First-principles data

Q: What does r²SCAN+rVV10 give for Y4AsPTe2 (space group P2/m)?
A: The ratio of absorption cross-section to particle volume for a small sphere suspended in water at wavelengths of 400 to 700 nm is 11 μm²/μm³ and the ratio of absorption cross-section to particle volume for a small sphere suspended in water at wavelengths of 700 to 1350 nm is 15 μm²/μm³.

Q: What does r²SCAN give for Ir2MgSc (space group Fm-3m)?
A: The ratio of absorption cross-section to particle volume for a small sphere suspended in water at wavelengths of 400 to 700 nm is 22 μm²/μm³ and the ratio of absorption cross-section to particle volume for a small sphere suspended in water at wavelengths of 700 to 1350 nm is 6.2 μm²/μm³.

Q: What does r²SCAN give for In2GaSn3 (space group Cmmm)?
A: The ratio of absorption cross-section to particle volume for a small sphere suspended in water at wavelengths of 400 to 700 nm is 3.5 μm²/μm³ and the ratio of absorption cross-section to particle volume for a small sphere suspended in water at wavelengths of 700 to 1350 nm is 1.0 μm²/μm³.

Q: What does r²SCAN give for AlGa2Au4La (space group R-3m)?
A: The ratio of absorption cross-section to particle volume for a small sphere suspended in water at wavelengths of 400 to 700 nm is 15 μm²/μm³ and the ratio of absorption cross-section to particle volume for a small sphere suspended in water at wavelengths of 700 to 1350 nm is 3.8 μm²/μm³.

Q: What does r²SCAN give for Cu3Pd9La (space group C2/m)?
A: The ratio of absorption cross-section to particle volume for a small sphere suspended in water at wavelengths of 400 to 700 nm is 15 μm²/μm³ and the ratio of absorption cross-section to particle volume for a small sphere suspended in water at wavelengths of 700 to 1350 nm is 5.2 μm²/μm³.

Q: What does r²SCAN give for HfNiPdIn (space group F-43m)?
A: The ratio of absorption cross-section to particle volume for a small sphere suspended in water at wavelengths of 400 to 700 nm is 18 μm²/μm³ and the ratio of absorption cross-section to particle volume for a small sphere suspended in water at wavelengths of 700 to 1350 nm is 7.4 μm²/μm³.

Q: What does r²SCAN give for Pt4Sr3As4 (space group Pmmm)?
A: The ratio of absorption cross-section to particle volume for a small sphere suspended in water at wavelengths of 400 to 700 nm is 18 μm²/μm³ and the ratio of absorption cross-section to particle volume for a small sphere suspended in water at wavelengths of 700 to 1350 nm is 8.3 μm²/μm³.

Q: What does r²SCAN give for GaIn3Au2Ca2 (space group Cm)?
A: The ratio of absorption cross-section to particle volume for a small sphere suspended in water at wavelengths of 400 to 700 nm is 13 μm²/μm³ and the ratio of absorption cross-section to particle volume for a small sphere suspended in water at wavelengths of 700 to 1350 nm is 5.7 μm²/μm³.

Q: What does r²SCAN give for AgLa2Ba (space group P4mm)?
A: The ratio of absorption cross-section to particle volume for a small sphere suspended in water at wavelengths of 400 to 700 nm is 26 μm²/μm³ and the ratio of absorption cross-section to particle volume for a small sphere suspended in water at wavelengths of 700 to 1350 nm is 5.3 μm²/μm³.

Task: estimate the r²SCAN result for Pa3Be2Si4 (space group C2/m).
Answer: ratio of absorption cross-section to particle volume for a small sphere suspended in water at wavelengths of 400 to 700 nm 12 μm²/μm³ and ratio of absorption cross-section to particle volume for a small sphere suspended in water at wavelengths of 700 to 1350 nm 6.7 μm²/μm³

Q: What does r²SCAN give for Rh4La3As4 (space group Immm)?
A: The ratio of absorption cross-section to particle volume for a small sphere suspended in water at wavelengths of 400 to 700 nm is 13 μm²/μm³ and the ratio of absorption cross-section to particle volume for a small sphere suspended in water at wavelengths of 700 to 1350 nm is 5.1 μm²/μm³.

Q: What does r²SCAN give for SnLaCa (space group I4/mmm)?
A: The ratio of absorption cross-section to particle volume for a small sphere suspended in water at wavelengths of 400 to 700 nm is 18 μm²/μm³ and the ratio of absorption cross-section to particle volume for a small sphere suspended in water at wavelengths of 700 to 1350 nm is 4.5 μm²/μm³.

Q: What does r²SCAN give for In2TiTa2S6 (space group C2/m)?
A: The ratio of absorption cross-section to particle volume for a small sphere suspended in water at wavelengths of 400 to 700 nm is 17 μm²/μm³ and the ratio of absorption cross-section to particle volume for a small sphere suspended in water at wavelengths of 700 to 1350 nm is 7.1 μm²/μm³.

Q: What does r²SCAN give for In11PtLa3 (space group P4/mmm)?
A: The ratio of absorption cross-section to particle volume for a small sphere suspended in water at wavelengths of 400 to 700 nm is 17 μm²/μm³ and the ratio of absorption cross-section to particle volume for a small sphere suspended in water at wavelengths of 700 to 1350 nm is 3.8 μm²/μm³.

Task: estimate the r²SCAN result for AlPdNiLa (space group R3m).
Answer: ratio of absorption cross-section to particle volume for a small sphere suspended in water at wavelengths of 400 to 700 nm 21 μm²/μm³ and ratio of absorption cross-section to particle volume for a small sphere suspended in water at wavelengths of 700 to 1350 nm 6.0 μm²/μm³

Task: estimate the r²SCAN result for Rh2MoZr3 (space group P4/mmm).
Answer: ratio of absorption cross-section to particle volume for a small sphere suspended in water at wavelengths of 400 to 700 nm 13 μm²/μm³ and ratio of absorption cross-section to particle volume for a small sphere suspended in water at wavelengths of 700 to 1350 nm 4.6 μm²/μm³

Q: What does r²SCAN give for Hf3ScAs4 (space group I4/mmm)?
A: The ratio of absorption cross-section to particle volume for a small sphere suspended in water at wavelengths of 400 to 700 nm is 16 μm²/μm³ and the ratio of absorption cross-section to particle volume for a small sphere suspended in water at wavelengths of 700 to 1350 nm is 13 μm²/μm³.

Q: What does r²SCAN give for SnGaZn2Rh4 (space group P4/mmm)?
A: The ratio of absorption cross-section to particle volume for a small sphere suspended in water at wavelengths of 400 to 700 nm is 16 μm²/μm³ and the ratio of absorption cross-section to particle volume for a small sphere suspended in water at wavelengths of 700 to 1350 nm is 6.1 μm²/μm³.

Task: estimate the r²SCAN result for SnPdMg (space group P-62m).
Answer: ratio of absorption cross-section to particle volume for a small sphere suspended in water at wavelengths of 400 to 700 nm 16 μm²/μm³ and ratio of absorption cross-section to particle volume for a small sphere suspended in water at wavelengths of 700 to 1350 nm 5.7 μm²/μm³

Q: What does r²SCAN give for CrW2Ti (space group F-43m)?
A: The ratio of absorption cross-section to particle volume for a small sphere suspended in water at wavelengths of 400 to 700 nm is 11 μm²/μm³ and the ratio of absorption cross-section to particle volume for a small sphere suspended in water at wavelengths of 700 to 1350 nm is 4.5 μm²/μm³.

Q: What does r²SCAN give for In3Gd (space group Pm-3m)?
A: The ratio of absorption cross-section to particle volume for a small sphere suspended in water at wavelengths of 400 to 700 nm is 14 μm²/μm³ and the ratio of absorption cross-section to particle volume for a small sphere suspended in water at wavelengths of 700 to 1350 nm is 3.5 μm²/μm³.

Task: estimate the r²SCAN result for GaTi2Zr (space group P2/m).
Answer: ratio of absorption cross-section to particle volume for a small sphere suspended in water at wavelengths of 400 to 700 nm 12 μm²/μm³ and ratio of absorption cross-section to particle volume for a small sphere suspended in water at wavelengths of 700 to 1350 nm 4.6 μm²/μm³

Task: estimate the r²SCAN result for Y2Rh3Sn5 (space group Cmc21).
Answer: ratio of absorption cross-section to particle volume for a small sphere suspended in water at wavelengths of 400 to 700 nm 14 μm²/μm³ and ratio of absorption cross-section to particle volume for a small sphere suspended in water at wavelengths of 700 to 1350 nm 6.6 μm²/μm³

Task: estimate the r²SCAN result for Au2MgBa2 (space group Ibam).
Answer: ratio of absorption cross-section to particle volume for a small sphere suspended in water at wavelengths of 400 to 700 nm 42 μm²/μm³ and ratio of absorption cross-section to particle volume for a small sphere suspended in water at wavelengths of 700 to 1350 nm 6.8 μm²/μm³